Computed values

Compound	Symmetry	System	Functional	Result
La2Pt4SnSi3	P-4m2, no. 115	119Sn Mössbauer effect	r2SCAN	Sn Mössbauer shift δ (w.r.t. CaSnO3 or SnO2) 1.57 mm/s; tin quadrupole splitting Δ 1.15 mm/s; EFG tensor eigenvalue V_zz for Sn -13.9 ×10²¹ V/m²; η_Q(Sn) 0.00
Zr2RuPdBi2	I-42d, no. 122	-	HSE06	calculated E_gap 0.99 eV